crystal; system; method; remark; result
β-Ga2O3 (C2/m) with substitutional Ta_Ga at a concentration of 1.6×10²¹ cm⁻³ (4.17% of Ga sites); uncharged dopants in a regular array, each next to 6 oxygen atoms, r2SCAN lattice as before doping, SOC ignored; TASK on r2SCAN geometries; "the same calculation in HSE06 missed its lab check; dopant states pin the Fermi level, so the carrier count is an estimate"; "rigid-band blue shift of the absorption edge of the undoped host at the same electron density 1.101 eV; Drude effective mass of the dopant-free host with as many conduction electrons, modelled with rigid bands 0.459 m0; bare plasma energy for the same number of electrons in the rigid bands of the undoped host 1.88 eV"
Ge-doped ZnO (P63mc, 1.39% of Zn sites substituted, 5.9×10²⁰ cm⁻³); periodic dopants in the neutral charge state, lattice vectors of the r2SCAN-relaxed undoped host, spin-orbit effects omitted; LAK on r2SCAN geometries; the same calculation in HSE06 missed its lab check; "rigid-band blue shift of the absorption edge of the undoped host at the same electron density 1.319 eV; Drude effective mass of the dopant-free host with as many conduction electrons, modelled with rigid bands 0.469 m0; bare plasma energy for the same number of electrons in the rigid bands of the undoped host 1.86 eV"
heavily doped InAs (F-43m) with 3.7% substitution of In by Si ([Si] = 6.6×10²⁰ cm⁻³); without spin-orbit coupling, r2SCAN+rVV10 cell size and shape kept as before doping, periodically spaced neutral dopants; r²SCAN; "the same calculation in HSE06 missed its lab check; the sampled k-points may miss some valleys"; "absorption-edge upshift ΔE (undoped host + jellium, same electron concentration n) 1.438 eV; optical effective mass m*_opt of the dopant-free host with as many extra electrons and a uniform neutralizing background 0.238 m0; bare plasma energy of the jellium-doped host at the same electron density 1.95 eV"
InGaZnO4 (space group R3m) with 6.25% Si substitution on the Ga sublattice (7.7×10²⁰ cm⁻³); crystalline, Ga and Zn in distinct layers, ordered neutral dopants, lattice constants fixed at pristine r2SCAN values, SOC neglected; TASK on r2SCAN geometries; the same calculation in HSE06 missed its lab check; "rigid-band blue shift of the absorption edge of the undoped host at the same electron density 0.922 eV; Drude effective mass of the dopant-free host with as many conduction electrons, modelled with rigid bands 0.402 m0; bare plasma energy for the same number of electrons in the rigid bands of the undoped host 1.62 eV"
heavily doped InP (F-43m) with 3.12% substitution of In by Cd ([Cd] = 6.1×10²⁰ cm⁻³); without spin-orbit coupling, r2SCAN+rVV10 cell size and shape kept as before doping, periodically spaced neutral dopants; HSE06 on r2SCAN geometries; this method missed its lab check; "optical band gap widening 0.297 eV; optical effective mass of the valence-band holes 0.497 m0; unscreened plasma frequency 1.30 eV"
La-substituted ZnO (P63mc, Zn-site dopant fraction 2.78%, dopant concentration 1.2×10²¹ cm⁻³); periodic dopants in the neutral charge state, lattice vectors of the r2SCAN-relaxed undoped host, spin-orbit effects omitted; TASK on r2SCAN geometries; the same calculation in HSE06 missed its lab check; "rigid-band blue shift of the absorption edge of the undoped host at the same electron density 1.281 eV; Drude effective mass of the dopant-free host with as many conduction electrons, modelled with rigid bands 0.460 m0; bare plasma energy for the same number of electrons in the rigid bands of the undoped host 1.88 eV"
InAs (F-43m) with Te on 6.25% of the As sites (1.1×10²¹ cm⁻³); periodic array of neutral dopants, at the undoped r2SCAN+rVV10 lattice, no spin-orbit coupling; LAK on r2SCAN geometries; "the same calculation in HSE06 missed its lab check; the sampled k-points may miss some valleys"; "absorption-edge upshift ΔE (undoped host + jellium, same electron concentration n) 1.411 eV; optical effective mass m*_opt of the dopant-free host with as many extra electrons and a uniform neutralizing background 0.270 m0; bare plasma energy of the jellium-doped host at the same electron density 2.38 eV"
hydrogen-doped R3m InGaZnO4 with a dopant concentration of 3.1×10²¹ cm⁻³ (6.25% of the oxygen sites); crystal with Ga and Zn in separate layers, periodic array of neutral dopants, site beside 1 Ga and 3 Zn, at the undoped r2SCAN lattice, no spin-orbit coupling; r²SCAN; the same calculation in HSE06 missed its lab check; "rigid-band blue shift of the absorption edge of the undoped host at the same electron density 1.984 eV; Drude effective mass of the dopant-free host with as many conduction electrons, modelled with rigid bands 0.659 m0; bare plasma energy for the same number of electrons in the rigid bands of the undoped host 2.53 eV"
heavily doped GaAs (F-43m) with 3.7% substitution of Ga by Si ([Si] = 8.1×10²⁰ cm⁻³); periodic dopants in the neutral charge state, lattice vectors of the r2SCAN-relaxed undoped host, spin-orbit effects omitted; LAK on r2SCAN geometries; the same calculation in HSE06 missed its lab check; "rigid-band blue shift of the absorption edge of the undoped host at the same electron density 0.661 eV; Drude effective mass of the dopant-free host with as many conduction electrons, modelled with rigid bands 0.217 m0; bare plasma energy for the same number of electrons in the rigid bands of the undoped host 2.27 eV"
InAs (F-43m) with Si on 6.25% of the In sites (1.1×10²¹ cm⁻³); periodic array of neutral dopants, at the undoped r2SCAN+rVV10 lattice, no spin-orbit coupling; LAK on r2SCAN geometries; the same calculation in HSE06 missed its lab check; "rigid-band blue shift of the absorption edge of the undoped host at the same electron density 1.425 eV; Drude effective mass of the dopant-free host with as many conduction electrons, modelled with rigid bands 0.270 m0; bare plasma energy for the same number of electrons in the rigid bands of the undoped host 2.38 eV"
heavily doped InP (F-43m) with 3.7% substitution of P by S ([S] = 7.3×10²⁰ cm⁻³); without spin-orbit coupling, r2SCAN+rVV10 cell size and shape kept as before doping, periodically spaced neutral dopants; TASK on r2SCAN geometries; "the same calculation in HSE06 missed its lab check; the sampled k-points may miss some valleys"; "absorption-edge upshift ΔE (undoped host + jellium, same electron concentration n) 0.815 eV; optical effective mass m*_opt of the dopant-free host with as many extra electrons and a uniform neutralizing background 0.287 m0; bare plasma energy of the jellium-doped host at the same electron density 1.87 eV"
heavily doped GaAs (F-43m) with 3.12% substitution of Ga by Mg ([Mg] = 6.9×10²⁰ cm⁻³); periodic dopants in the neutral charge state, lattice vectors of the r2SCAN-relaxed undoped host, spin-orbit effects omitted; TASK on r2SCAN geometries; the same calculation in HSE06 missed its lab check; "optical band gap widening 0.416 eV; optical effective mass of the valence-band holes 0.419 m0; unscreened plasma frequency 1.50 eV"
As-doped SnO2 (P42/mnm, 6.25% of Sn sites substituted, 1.7×10²¹ cm⁻³); periodic dopants in the neutral charge state, lattice vectors of the r2SCAN-relaxed undoped host, spin-orbit effects omitted; TASK on r2SCAN geometries; the same calculation in HSE06 missed its lab check; "rigid-band blue shift of the absorption edge of the undoped host at the same electron density 1.736 eV; Drude effective mass of the dopant-free host with as many conduction electrons, modelled with rigid bands 0.458 m0; bare plasma energy for the same number of electrons in the rigid bands of the undoped host 2.28 eV"
β-Ga2O3 (C2/m) with substitutional Nb_Ga at a concentration of 1.6×10²¹ cm⁻³ (4.17% of Ga sites); neutral dopants periodically arranged on Cs sites with 6-fold oxygen coordination, undoped lattice constants from r2SCAN, SOC omitted; r²SCAN; "the same calculation in HSE06 missed its lab check; dopant states pin the Fermi level, so the carrier count is an estimate"; "rigid-band blue shift of the absorption edge of the undoped host at the same electron density 0.785 eV; Drude effective mass of the dopant-free host with as many conduction electrons, modelled with rigid bands 0.379 m0; bare plasma energy for the same number of electrons in the rigid bands of the undoped host 1.42 eV"
Hf-substituted ZnO (P63mc, Zn-site dopant fraction 2.78%, dopant concentration 1.2×10²¹ cm⁻³); periodic dopants in the neutral charge state, lattice vectors of the r2SCAN-relaxed undoped host, spin-orbit effects omitted; r²SCAN; the same calculation in HSE06 missed its lab check; "rigid-band blue shift of the absorption edge of the undoped host at the same electron density 1.891 eV; Drude effective mass of the dopant-free host with as many conduction electrons, modelled with rigid bands 0.566 m0; bare plasma energy for the same number of electrons in the rigid bands of the undoped host 2.39 eV"
heavily doped InP (F-43m) with 3.12% substitution of In by Be ([Be] = 6.1×10²⁰ cm⁻³); without spin-orbit coupling, r2SCAN+rVV10 cell size and shape kept as before doping, periodically spaced neutral dopants; LAK on r2SCAN geometries; the same calculation in HSE06 missed its lab check; "optical band gap widening 0.304 eV; optical effective mass of the valence-band holes 0.566 m0; unscreened plasma frequency 1.22 eV"
Zn-substituted InAs (F-43m, In-site dopant fraction 6.25%, dopant concentration 1.1×10²¹ cm⁻³); without spin-orbit coupling, r2SCAN+rVV10 cell size and shape kept as before doping, periodically spaced neutral dopants; TASK on r2SCAN geometries; the same calculation in HSE06 missed its lab check; "Burstein–Moss shift of the undoped host at the same hole concentration in the rigid-band approximation 0.574 eV; rigid-band optical mass of the undoped host at the same hole density 0.484 m0; unscreened plasma frequency ħω_p (rigid-band model of the undoped host, same hole density) 1.78 eV"
Si-doped ZnO (P63mc, 2.08% of Zn sites substituted, 8.8×10²⁰ cm⁻³); periodic dopants in the neutral charge state, lattice vectors of the r2SCAN-relaxed undoped host, spin-orbit effects omitted; HSE06 on r2SCAN geometries; this method missed its lab check; "rigid-band blue shift of the absorption edge of the undoped host at the same electron density 1.632 eV; Drude effective mass of the dopant-free host with as many conduction electrons, modelled with rigid bands 0.494 m0; bare plasma energy for the same number of electrons in the rigid bands of the undoped host 2.22 eV"
InGaZnO4 (R3m) with Ge on 6.25% of the Zn sites (7.7×10²⁰ cm⁻³); crystal with Ga and Zn in separate layers, periodic array of neutral dopants, at the undoped r2SCAN lattice, no spin-orbit coupling; LAK on r2SCAN geometries; the same calculation in HSE06 missed its lab check; "rigid-band blue shift of the absorption edge of the undoped host at the same electron density 1.409 eV; Drude effective mass of the dopant-free host with as many conduction electrons, modelled with rigid bands 0.497 m0; bare plasma energy for the same number of electrons in the rigid bands of the undoped host 2.06 eV"
Ge (Fd-3m) with B on 0.463% of the Ge sites (2.0×10²⁰ cm⁻³); periodic array of neutral dopants, at the undoped r2SCAN lattice, no spin-orbit coupling, conduction band edge taken at L; r²SCAN; the same calculation in HSE06 missed its lab check; "increase in the optical gap ΔEg,opt (undoped host, equal hole density in jellium) 0.348 eV; optical mass of the pristine host at the same hole density with compensating jellium 0.260 m0; unscreened plasma energy of the undoped host at the same hole concentration with a jellium background 1.04 eV"